Simulation summary

Formula  Space group  Method  Result
In3Cs2  I4/mmm  DFT (r2SCAN)  heat of formation -0.31 eV per atom
InHoTl2I6  R3  r2SCAN+rVV10  heat of formation -0.99 eV per atom
AlMg6Sr2  C2/m  DFT (r2SCAN)  electron occupation of the 3p subshell per aluminum atom 3.7; barycentre of the filled part of the Al 3p band referenced to the Fermi energy -1.67 eV
wöhlerite (NbZrCa4Na2Si4O17F)  -  DFT (r2SCAN)  C44 66.5 GPa; C55 69.8 GPa; C66 47.5 GPa; C15 -7.1 GPa; C25 2.9 GPa; C35 -6.0 GPa
C40 Al2W  -  DFT (r2SCAN)  average Bader volume per W atom 29.2 Å³; average Bader volume per Al atom 8.2 Å³
NiPbCsF6  P312  r2SCAN+U shifted to the HSE06 gap  static refractive index n(0) 1.60; electronic dielectric constant 2.57; n at 589 nm 1.67; Δn(λ → ∞) 0.075; refractive-index anisotropy at 589 nm 0.189; E_onset (direct absorption, α = 1/μm) 1.57 eV
Sn2Au6Ba  P4/mmm  hybrid DFT (HSE06)  computed energy band gap 0.00 eV
RhSc2  Fd-3m  DFT (r2SCAN)  number of interstitial electrons per formula unit 0.26